Simulation summary

compound & space group & system & functional & remark & result \\
\hline
IrSn2 & Fm-3m & Co substituting for Ir, 1 in 8 & HSE06 & - & substitution energy 1.60 eV \\
MoRu2 & P3m1 & - & LDA & - & density of states within about 0.4 eV of the Fermi level 0.930 states/eV per atom \\
yttrium scandium nitride (Y$_3$Sc$_4$N$_7$) & Immm & C substituting for N (site 3 of 4), 1 in 14 & SOGGA11 & doubtful: the moment doesn't fit the electron count, so bands are partly filled on this k-mesh & calculated gap between filled and empty levels 0.000 eV \\
ordered InP$_{0.75}$As$_{0.25}$ & R3m & (11$\bar{2}$0) face, 8.4 Å film & HSE12 & doubtful: it includes the strain energy of another functional's geometry & surface energy 0.65 J/m2 \\
SrMg11Ni & P-1 & neutral Mg vacancy (next to 10 Mg), 26-atom cell & LDA & - & density of states within about 0.4 eV of the Fermi level 0.544 states/eV per atom \\
ThIr2Ge2 & Cmme & In substituting for Ge (5-fold site), 1 in 12 & PBEsol & - & substitution energy 1.70 eV \\
Hf$_5$Ru$_4$Co intermetallic & P4/mmm & (101) face, 9.4 Å film & HSE06 & - & calculated band gap 0.00 eV \\
lanthanum rhodium zinc phosphide (La$_2$Rh$_3$ZnP$_4$) & P$\bar{4}$m2 & Mg substituting for Zn, 1 in 4 & r2SCAN & - & density of states within about 0.4 eV of the Fermi level 0.357 states/eV per atom \\